Relaxed structures from a DFT study of the aqueous equilibrium [Sn(HSO4)(H2O)4]⁺ ⇌ [Sn(SO4)(H2O)3] + H2O + H⁺; ligand, in any protonation state: sulfate

They can include metastable forms and fragments. Learned potentials proposed many of the starting structures.

A dissolved species (9 H, 8 O, 1 S and 1 Sn atoms, charge +1, singlet), relaxed in B3LYP-D4 in a continuum of water:
19
pbc="F F F"
Sn 0.909 -0.86 -0.804
O -0.288 1.013 -1.925
S -1.619 1.6 -1.648
O -2.62 0.55 -1.456
O -1.466 2.355 -0.251
O -2.001 2.638 -2.573
O -1.294 -1.707 -0.785
O -0.07 0.378 1.009
O 1.025 -2.394 1.108
O 2.606 0.647 0.624
H -0.579 -0.153 1.648
H 3.356 0.126 0.955
H -1.57 -2.092 0.064
H 1.075 -1.956 1.975
H -1.944 -0.988 -0.996
H 0.705 0.733 1.488
H 1.791 -2.992 1.075
H 3.003 1.361 0.099
H -1.02 1.743 0.393

A dissolved species (7 H, 7 O, 1 S and 1 Sn atoms, charge +1, singlet), relaxed in B3LYP-D4 in a continuum of water:
16
pbc="F F F"
Sn -1.602 0.606 -0.48
O 3.016 1.021 -0.719
S 1.83 0.503 -0.098
O 1.738 -0.95 -0.011
O 0.581 1.056 -0.72
O 1.843 1.078 1.372
O -1.198 -0.043 -2.728
O -0.691 0.684 2.023
O -0.89 -1.543 -0.107
H 0.098 -1.572 -0.018
H 0.942 0.934 1.796
H -0.455 -0.656 -2.868
H -1.961 -0.443 -3.181
H -1.095 1.413 2.525
H -0.901 -0.125 2.522
H -1.254 -1.963 0.692

A dissolved species with 12 outer waters (31 H, 19 O, 1 S and 1 Sn atoms, charge +1, singlet), relaxed in B3LYP-D4 in a continuum of water:
52
pbc="F F F"
Sn 1.482 0.535 -1.657
O 3.193 2.767 0.285
S 3.645 1.479 0.777
O 5.07 1.252 0.716
O 2.876 0.37 0.111
O 3.278 1.359 2.301
O 3.112 -1.14 -2.426
O 0.123 1.679 0.063
O 0.467 -1.311 -0.818
H 0.627 -1.528 0.149
H 2.278 1.175 2.45
H 2.754 -2.058 -2.341
H 3.275 -0.993 -3.392
H -0.848 1.535 -0.11
H 0.311 1.35 0.981
H -0.529 -1.316 -0.949
O -2.456 1.396 -0.592
H -2.449 0.508 -1.012
H -2.453 2.076 -1.311
O 0.145 4.217 -1.033
H 0.268 3.368 -0.549
H 0.948 4.318 -1.567
O -3.391 0.91 1.912
H -3.124 1.241 1.019
H -4.222 1.36 2.128
O -1.389 -2.343 3.136
H -2.143 -2.261 2.499
H -1.568 -3.13 3.671
O 0.827 0.687 2.448
H 0.064 0.732 3.083
H 0.901 -0.275 2.217
O -2.161 -1.299 -1.135
H -2.621 -1.571 -0.299
H -2.516 -1.864 -1.838
O -2.145 3.44 -2.372
H -1.293 3.768 -1.99
H -1.926 3.165 -3.276
O 0.858 -1.916 1.728
H 1.594 -2.505 1.953
H 0.068 -2.223 2.25
O -3.309 -1.749 1.298
H -4.171 -2.193 1.323
H -3.479 -0.808 1.561
O -1.447 0.411 3.88
H -2.131 0.683 3.228
H -1.432 -0.567 3.801
O 1.819 -3.505 -1.926
H 1.388 -3.913 -2.692
H 1.153 -2.889 -1.552
O 3.54 -0.573 -5.059
H 2.81 -0.861 -5.629
H 4.328 -0.989 -5.443

A dissolved species with 12 outer waters (33 H, 20 O, 1 S and 1 Sn atoms, charge +1, singlet), relaxed in B3LYP-D4 in a continuum of water:
55
pbc="F F F"
Sn 0.675 -2.595 -0.826
O -0.719 -2.387 -3.081
S -1.84 -1.459 -3.295
O -2.896 -1.657 -2.294
O -1.248 -0.004 -3.014
O -2.308 -1.397 -4.66
O -1.65 -3.22 -0.303
O -0.275 -0.551 -0.554
O 0.998 -2.287 1.573
O 2.522 -1.003 -1.551
H -0.978 -0.491 0.173
H 2.99 -0.719 -0.727
H -1.838 -3.085 0.656
H 1.089 -1.341 1.87
H -2.274 -2.664 -0.818
H 0.344 0.22 -0.368
H 1.887 -2.686 1.775
H 2.27 -0.17 -2.008
H -0.877 -0.004 -2.087
O 3.681 -0.396 0.859
H 4.422 0.227 0.915
H 2.965 -0.016 1.417
O -2.014 -0.253 1.386
H -1.608 0.437 1.966
H -2.001 -1.094 1.894
O -1.586 -2.768 2.383
H -0.603 -2.759 2.332
H -1.83 -3.331 3.132
O -0.763 1.717 2.805
H -1.005 1.796 3.74
H -1.041 2.573 2.381
O -3.454 0.773 -0.728
H -3.378 0.037 -1.364
H -3.091 0.389 0.101
O 1.51 0.224 2.498
H 1.837 0.129 3.406
H 0.728 0.826 2.569
O 1.05 1.677 -0.178
H 1.608 1.745 -0.99
H 1.641 1.716 0.588
O 3.585 -3.009 1.79
H 3.987 -3.11 2.666
H 3.817 -2.096 1.501
O -1.667 3.932 1.539
H -1.08 4.703 1.548
H -1.65 3.605 0.605
O 2.038 1.533 -2.683
H 1.233 1.97 -3.066
H 2.803 1.991 -3.06
O -1.444 2.723 -0.927
H -0.624 2.301 -0.595
H -2.132 2.014 -0.919
O -0.32 2.659 -3.512
H -0.755 2.803 -2.639
H -0.733 1.835 -3.821
